Computed values

We ran MACE-MPA-0 (machine-learned potential) on monoclinic Co₄NiCu in Cm, no. 8 and found that its volume is 11.1 Å³/atom. When a (100) slab of tetragonal SrPtGe₃ in I4mm, no. 107 (film thickness 6.7 Å) is calculated with DFT (r2SCAN), the theoretical band gap is 0.00 eV. In the lab, bulk SrPtGe3 (BaNiSn3 type, I4mm) shows a band gap of 0 eV (a metal, no gap). We ran revTPSS on cubic FeNi₃O₄ in Pm3̄m, no. 221 (remark: not the ground state; doubtful: it includes the strain energy of another functional's geometry) and found that its energy of mixing from FeO and NiO in the Fm-3m structure is 20.62 meV/atom. We ran PBE+D3 on the (100) surface of beta-AgMgSb in P4/nmm (4.5 Å film) (remark: doubtful: it includes the strain energy of another functional's geometry) and found that its surface energy is 0.64 J/m2. When a (010) slab of orthorhombic GeSiO₄ in P2₁2₁2, no. 18 (film thickness 4.7 Å) is calculated with DFT-PBE, the mean distance to the nearest neighbour is 1.665 Å, the distance between the film's outermost nuclei is 3.973 Å and the shortest distance between two atoms is 1.623 Å. When orthorhombic NaLiH₄N₂ in Fdd2, no. 43 is calculated with DFT-PBEsol, the density is 1.406 g/cm³, the mean distance to the nearest neighbour is 1.336 Å, the lattice constant b is 8.424 Å, the lattice constant c is 9.380 Å, the mean distance from Na to its 10 nearest neighbours is 2.580 Å and the mean distance from Li to its 10 nearest neighbours is 2.287 Å. We ran DFT (r2SCAN) on S substituting for Sb (site 1 of 2) in Ga3AsSb2 in P3m1 (under +3% of biaxial strain in the (0001) plane ({111} on the underlying cubic axes), 1 in 8) (remark: doubtful: it includes the strain energy of another functional's geometry) and found that its substitution energy is 0.08 eV. When SnGeSeTe in R3m is calculated with optB88-vdW (remark: doubtful: it includes the strain energy of another functional's geometry), the energy of formation is -0.28 eV/atom. When monoclinic Ge₅S₂Te₃ in Cm, no. 8 is calculated with rSCAN, the theoretical smallest direct gap is 0.557 eV. We ran HSE06@PBE on a (100) slab of orthorhombic HZO (HfZrO₄) in Cmmm, no. 65 (film thickness 13.8 Å) and found that its theoretical smallest direct gap is 5.629 eV. We ran DFT (LDA) on a (112̄0) slab of trigonal TiMoC in P3m1, no. 156 (film thickness 6.0 Å) and found that its density of states within about 0.2 eV of the Fermi level is 0.917 states/eV per atom. When a neutral native indium interstitial (Inᵢ) in indium(III) antimonide-I (Sb-rich case, periodic cell with 32 atoms) is calculated with DFT-PBEsol (remark: doubtful), the defect formation energy is 1.30 eV.